Computed values

formula; case; functional; remark; forward barrier E_a,fwd, referenced to the adsorbed reactant [eV]
cleavage of adsorbed SiC(CH₃)(NCH₃)₂ into a surface-bound N,N'-dimethylacetamidinate ligand and one silicon adatom on Ru(101̄1); Me-amd: N,N'-dimethylacetamidinate; r2SCAN+rVV10//rev-vdW-DF2; the same calculation in rev-vdW-DF2 missed its lab check; 0.15